formula & symmetry & system & functional & remark & ω$_{max}$(Γ) [cm-1] \\
\hline
Bi2VAlO6 & P4/mmm & - & SevenNet-0 (machine-learned potential) & without LO-TO splitting & 664 \\
Al$_2$TiW$_5$ & P-4m2 & - & SevenNet-l3i5 (machine-learned potential) & without LO-TO splitting & 360 \\
LaN$_4$Rb$_2$Re & I-4 & - & SevenNet-l3i5 (machine-learned potential) & doubtful: it relaxed to a cell whose proportions differ from the given one's by over 8%; without LO-TO splitting & 912 \\
V4MoGe3 & I4/mcm & - & PET-MAD-S 1.6 (machine-learned potential) & without LO-TO splitting & 350 \\
CdSe$_2$Zn & P3m1 & -2.4% biaxial strain in the (0001) plane & PBEsol & without LO-TO splitting & 215 \\
C$_6$H$_4$F$_4$Br$_2$P$_2$ & P-1 & - & r2SCAN+D3(BJ)-ATM & without LO-TO splitting & 3147 \\
Ta6W5Mo & Immm & - & MACE-MPA-0 (machine-learned potential) & without LO-TO splitting & 198 \\
C$_3$H$_{20}$N$_4$O$_{10}$ & Fmm2 & at 3 GPa & rVV10 & without LO-TO splitting & 3379 \\
C$_{18}$H$_{10}$Se$_2$ & P2$_1$/c & - & HSE06+D3(BJ) & without LO-TO splitting & 3231 \\
Mo$_3$NP & Cmcm & - & r2SCAN & without LO-TO splitting & 631 \\
Co$_2$Ge$_6$Ni$_3$Pt & Pm & - & MACE-MPA-0 (machine-learned potential) & without LO-TO splitting & 252 \\
GeLaZn & P6$_3$/mmc & - & PET-OMAD-S (machine-learned potential) & without LO-TO splitting & 243 \\
Cs$_3$NbO$_4$ & Imm2 & - & PET-MAD-S 1.6+D3(BJ) (machine-learned potential) & without LO-TO splitting & 801 \\
P$_2$SiSn & I-42d & - & PBEsol & without LO-TO splitting & 484 \\
matlockite-type BaFI & P4/nmm & - & PET-OMat-S (machine-learned potential) & without LO-TO splitting & 238 \\
Nb$_2$Se$_6$Sr & P-31m & - & SevenNet-l3i5+D3(BJ) (machine-learned potential) & without LO-TO splitting & 253 \\
WP4 & C2/c & - & SevenNet-0 (machine-learned potential) & without LO-TO splitting & 420 \\
SSe$_2$TeZn$_4$ & P-4m2 & - & MACE-MPA-0+D3(BJ) (machine-learned potential) & without LO-TO splitting & 289 \\
Ni$_2$Se$_3$ & R-3m & - & rVV10 & without LO-TO splitting & 224 \\
AuInSc$_2$ & P4/mmm & - & PET-MAD-S 1.6 (machine-learned potential) & without LO-TO splitting & 206 \\
HfS$_2$Se$_4$Sn$_2$ & P3m1 & - & vdW-DF2 & without LO-TO splitting & 279 \\
Co$_2$GeNb & Fm-3m & - & PBEsol & without LO-TO splitting & 202 \\
Fe$_7$Ge & Fm-3m & - & SevenNet-l3i5 (machine-learned potential) & without LO-TO splitting & 275 \\
O$_4$WZr & I4$_1$/amd & - & PBEsol & without LO-TO splitting & 612 \\